## amorphous SiO2 with a methylated surface, used as a model of SiOCH, having 2.8 Si-CH3 and 1.4 OH per square nanometer, reaction Ru(tmm)(CO)3 → Ru(tmm)(CO)2* + CO (Ru(tmm)(CO)3 = tricarbonyl(trimethylenemethane)ruthenium) at a full inhibitor layer of butyltrihydroxysilane (bound by Si(nBu)(OH)3 → SiC4H11O3* + H*; 2.8 per nm²), 1.45 nm² periodic slab model
optB88-vdW//r2SCAN+rVV10 results
remark: not checked against measurements; a surface atom is drawn up, over an unknown barrier; an unconfirmed saddle; one patch of a glass that a learned potential made; the slab may have a lower form
E_TS relative to the separated reactants: 1.22 eV
activation barrier from the adsorbed state: 2.04 eV
ΔE_TS = E_TS(with inhibitor) − E_TS(without inhibitor), best site on each surface: 0.27 eV

## amorphous InGaZnO4 with a low mass density of 5.53 g cm⁻³, O vacancy holding one H (charge 0; as H on metal; the missing O was bonded to 1 In and 2 Ga; nearest metals Ga at 1.7 Å, In at 2.3 Å, Ga at 2.5 Å, Ga at 3.5 Å and Zn at 3.6 Å)
hybrid DFT (HSE06) results
remark: not checked against measurements; a learned potential made the glass; it may ionize in a larger cell
energy of charge state q minus the mean energy of states q−1 and q+1 (q is never stable when positive): 0.88 eV